Calculated properties

formula & space group & case & functional & remark & conduction band minimum below the vacuum level [eV] & measured \\
\hline
(0001) rh-In$_2$O$_3$ surface & - & 9.8 Å thin film & revPBE & - & 5.21 & In2O3 (Ia-3): electron affinity = 4.3 eV \\
Bi2Sb2Te5Se & Cm & (010) surface, 6.4 Å film & DFT-PBE & - & 4.25 & - \\
(11-20) BiSb surface & R3m, rhombohedral & 8.9 Å thin film & WC & - & 4.24 & - \\
(010) ordered In$_{0.25}$Ga$_{0.25}$Al$_{0.5}$P surface & Cm, monoclinic & 9.9 Å thin film & DFT-PBE & - & 4.37 & - \\
cassiterite (SnO$_2$) & - & (100) slab, 9.5 Å thin film & HSE06@PBE & - & 6.32 & SnO2 (P42/mnm): electron affinity = 4.3 eV \\
Al2InGaTeSe3 & Cm & sheet, 4 layers & optB88-vdW & doubtful & 5.07 & - \\
ordered Mo$_{0.5}$W$_{0.5}$S$_2$ & C2/m, monoclinic & two-dimensional crystal, number of layers: 1 & DFT (LDA) & - & 4.25 & - \\
(110) zinc blende Si$_{0.5}$Ge$_{0.5}$ surface & - & film thickness: 7.9 Å, termination: H & HSEsol & - & 3.20 & - \\
(100) SrCdSbF surface & P4/nmm, tetragonal & 6.6 Å thin film & PBE+D3(BJ) & - & 2.95 & - \\
Hg$_3$AsSe$_3$SI & P6$_3$mc, hexagonal & two-dimensional crystal, number of layers: 1 & PBE+D3(BJ) & doubtful & 3.91 & - \\
SiO$_2$ & - & (001) thin film, thickness of about 9 Å, with substitution of the outermost O by S & DFT (LDA) & - & 4.44 & - \\
(001) LiGaO$_2$ surface & I4$_1$/amd, tetragonal & 6.4 Å thin film & DFT-HSE06 & - & 3.78 & - \\
(11-20) ordered InP$_{0.5}$Sb$_{0.5}$ surface & R3m, rhombohedral & 8.9 Å thin film & DFT-PBE & - & 4.00 & - \\
(11-20) Al$_5$P$_3$N$_2$ surface & R3m, rhombohedral & 7.2 Å thin film & DFT-HSE06 & - & 3.61 & - \\
HgSe & - & (110) thin film, slab thickness of about 9 Å & LAK & - & 4.62 & - \\
(010) La$_3$LuO$_6$ surface & Cm, monoclinic & 5.8 Å thin film & DFT (LDA) & doubtful: the cell's symmetry or starting geometry may have kept it from a lower structure & 1.56 & - \\